| crystal | space group | case | functional | remark | result |
|---|---|---|---|---|---|
| Nb4W2CoNi | R-3m | +2% biaxial strain in the (0001) plane | PBEsol+DMFT | doubtful: differences from other cells or methods may come from unequal k-meshes, smearings or other settings | highest long-lived on-site d-electron moment in the paramagnetic (PM) phase 0.742 μ_B; quasiparticle mass enhancement 1/Z 1.600 |
| TiIrCu<sub>4</sub> | No. 216 | +2.4% biaxial strain in the (001) plane | r2SCAN | - | near-Fermi-level density of states (DOS, window half-width ≈ 0.2 eV) 0.783 states/eV per atom; average in-plane stress (tensile positive) 7.255 GPa |
| ScVO3 | Pnma | -0.5% uniaxial strain along [010] | r2SCAN | - | atomic volume 10 Å³/atom |
| C6H6IP | P21/m | at 1 GPa | r²SCAN+D3(BJ) | - | computed E<sub>g</sub> (direct) 3.010 eV |
| ordered Ba<sub>0.8</sub>Sr<sub>0.2</sub>O | No. 87 | - | rigid-ion Morse (force field) | - | Hill-averaged shear modulus G<sub>H</sub> 30.96 GPa; E<sub>VRH</sub> 79.22 GPa; elastic tensor component C<sub>11</sub> 126.7 GPa; elastic tensor component C<sub>12</sub> 34.81 GPa; elastic tensor component C<sub>13</sub> 18.82 GPa; elastic tensor component C<sub>33</sub> 140.6 GPa |
| Sr<sub>2</sub>TiPbO<sub>6</sub> | No. 148 | - | SevenNet-0 (machine-learned potential) | - | minimum optical phonon frequency ω<sub>min</sub> at the Γ point (imaginary modes negative) -31.76 cm⁻¹ |
| CuLaOTe | P4/nmm | - | PBEsol | - | atomic volume 20 Å³/atom |
| Cs<sub>2</sub>InI<sub>5</sub> | No. 123 | - | PET-OMat-S (machine-learned potential) | - | Hill-averaged shear modulus G<sub>H</sub> 2.44 GPa; E<sub>VRH</sub> 6.56 GPa; elastic tensor component C<sub>11</sub> 14.01 GPa; elastic tensor component C<sub>12</sub> 1.12 GPa; elastic tensor component C<sub>13</sub> 2.93 GPa; elastic tensor component C<sub>33</sub> 23.12 GPa |
| gadolinium ditelluride | No. 129 | +2% uniaxial strain along [001] | mBEEF | - | electron spin polarization in an energy window around E<sub>F</sub> -15.53 %; highest spin magnetic moment among all atomic sites 6.843 μ_B |
| La2TiZnSb2O2 | P-4m2 | - | r2SCAN | - | near-Fermi-level density of states (DOS, window half-width ≈ 0.2 eV) 0.575 states/eV per atom |
| W<sub>2</sub>Ru<sub>5</sub>Ni | No. 38 | -2% biaxial strain in the (001) plane | r²SCAN+SOC | - | computed bandgap energy 0.0 eV |
| Zn2SnSiO6 | R3 | - | HSE06@PBE | - | computed E<sub>g</sub> (direct) 4.045 eV |
| Fe7Al | I4/mmm | - | WC | - | net magnetization 1.9 Bohr magnetons per atom |
| Mg<sub>6</sub>SnAl | No. 123 | - | PBEsol | - | atomic volume 21 Å³/atom |
| WCu<sub>2</sub>Al | No. 123 | - | r2SCAN | without LO-TO splitting | highest optical phonon frequency at Γ 312 cm⁻¹ |
| Cu7Fe | I4/mmm | - | r2SCAN | - | computed bandgap energy 0.0 eV |